AlGa3P2As2 (Pm, no. 6) | DFT-LDA | mixing enthalpy with respect to Pmc21 Al2PAs and Pmc21 Ga2PAs: 2.464 meV per atom